{"formula": "Sn3GeS4Se2Te2", "sg": "Cm", "xc": "rev-vdW-DF2", "formation energy from the elements [eV per atom]": -0.27}
{"formula": "TiTa5", "sg": "P21/m", "case": "(001) surface, 16.0 Å film", "xc": "PET-MAD-S 1.6 (machine-learned potential)", "specific surface energy [J/m2]": 2.79}
{"formula": "2H-MoSe2", "sg": "P63/mmc", "case": "Rh-for-Mo substitution, 1 out of 8", "xc": "PBEsol+SOC", "remark": "doubtful: the moment doesn't fit the electron count, so bands are partly filled on this k-mesh", "total spin magnetic moment of the cell [μ_B]": 1.516, "maximum site-projected spin moment [μ_B]": 0.459, "maximum on-site orbital magnetic moment (absolute value) [μ_B]": 0.035}
{"formula": "Y2Ni3Cu (10-10) surface", "sg": "P63/mmc", "case": "13.2 Å slab", "xc": "r²SCAN", "N(E) within ~0.2 eV of E_F [states/eV per atom]": 0.657}
{"formula": "Nb3Au", "sg": "Pm-3n", "case": "As substituting for Nb, 1 in 24", "xc": "PBEsol", "substitution energy E_sub [eV]": 0.03}
{"formula": "MgCdZnSe3", "sg": "Cm", "case": "neutral antisite Se on the Mg sublattice, supercell size: 36 atoms, reference: pure elements", "xc": "AM05", "remark": "doubtful: it includes the strain energy of another functional's geometry", "E_form [eV]": 3.75}
{"formula": "ZrSnPt2S8", "sg": "P3m1", "case": "neutral S monovacancy (site 5 of 8), 36-site supercell", "xc": "r2SCAN+rVV10", "average displacement of first-nearest-neighbor atoms away from the defect site [Å]": 0.001, "largest atomic shift in the host crystal [Å]": 0.089}
{"formula": "Cr6FeCoB4", "sg": "Amm2", "xc": "MACE-MPA-0 (machine-learned potential)", "volume [Å3/atom]": 9.1}
{"formula": "Mn3Ga2Al2 (100) surface", "sg": "C2/m", "case": "4.0 Å slab", "xc": "HISS", "computed band gap [eV]": 0.00}
{"formula": "YRhPtSi2", "sg": "I-4m2", "case": "neutral Si monovacancy, 25-site supercell", "xc": "PBEsol", "N(E) within ~0.4 eV of E_F [states/eV per atom]": 0.483}
{"formula": "Y3RhSi3", "sg": "P-1", "case": "neutral native Y interstitial, supercell size: 28 atoms, reference: pure elements", "xc": "HSE06", "remark": "doubtful: it includes the strain energy of another functional's geometry", "E_form [eV]": 4.29}
{"formula": "Cd4Se3Te", "sg": "Pc", "case": "S-for-Se substitution (site 1 of 3), 1 out of 12", "xc": "PBEsol", "substitution energy E_sub [eV]": -0.09}
{"formula": "ZrRhCuIn", "sg": "F-43m", "xc": "r2SCAN+D3(BJ)", "formation energy from the elements [eV per atom]": -0.53}
{"formula": "Ba3Si2As4", "sg": "C2/c", "case": "Pb substituting for As (next to 2 Si), 1 in 16", "xc": "HSE06", "computed widest band gap in the vicinity of the Fermi level [eV]": 1.005, "computed energy gap between occupied and unoccupied states [eV]": 1.005, "total spin magnetic moment of the cell [μ_B]": 1, "maximum site-projected spin moment [μ_B]": 0.220}
{"formula": "IrNiSi (001) surface", "sg": "P4/nmm", "case": "11.9 Å slab", "xc": "r2SCAN+rVV10", "N(E) within ~0.2 eV of E_F [states/eV per atom]": 0.820}
{"formula": "Sr3Ir4Ga4", "sg": "I-42m", "case": "Sn-for-Ga substitution, 1 out of 12", "xc": "HSE06", "N(E) within ~0.4 eV of E_F [states/eV per atom]": 0.448}